Computed values

orthorhombic O6Si2Ti (Pbca, No. 61), neutral missing O atom (v_O), 8c site (0.17, 0.23, 0.71), under O-rich conditions / r²SCAN / formation energy 5.46 eV
orthorhombic Bi2O7Sr2 (Imma, No. 74), neutral missing O atom (v_O), 8h site at (0, 0.09, 0.27), O-rich conditions / r²SCAN / formation energy 1.67 eV
Sr2IrO5 (Pnma), neutral Sr vacancy, site 4c at 0.02 0.25 0.21, Sr-rich / r²SCAN (remark: Another defect let the crystal relax to a form that is 4 meV per atom lower, so the crystal is unstable at 0 K) / formation energy 8.16 eV
apatite-type SVAP, neutral missing vanadium atom (Va_V), under vanadium-rich conditions / r²SCAN / formation energy 13.20 eV
tetragonal Co3Pt5 (P4/mmm, No. 123), neutral missing Pt atom (v_Pt), 2g position, fractional coordinates 0, 0, 0.26, Pt-rich chemical potential / r²SCAN / formation energy 1.68 eV
orthorhombic B6Ho2Ru (Pbam, No. 55), neutral missing Ru atom (v_Ru), under ruthenium-rich conditions / r²SCAN / formation energy 3.48 eV
polar orthorhombic zirconium dioxide, neutral missing O atom (v_O), 4a site (0.23, 0.96, 0.75), O-rich conditions / r²SCAN / formation energy 6.28 eV
tetragonal ordered ZnSn0.5Ge0.5N2 (I-4, No. 82), neutral missing Ge atom (v_Ge), under germanium-rich conditions / r²SCAN / formation energy 5.86 eV
Ca3Ga2O12Si3 garnet, neutral missing Ca atom (v_Ca), under calcium-rich conditions / r²SCAN / formation energy 10.90 eV
orthorhombic C2CoEr (Amm2, No. 38), neutral missing Er atom (v_Er), under erbium-rich conditions / r²SCAN / formation energy 5.10 eV
D03 Fe3Ge, neutral missing Ge atom (v_Ge), under germanium-rich conditions / r²SCAN (remark: ends as Fe on Ge's site beside a vacancy of Fe) / formation energy 0.47 eV
CdInPS (R3m), neutral In vacancy, In-rich / r2SCAN+rVV10 / formation energy 4.80 eV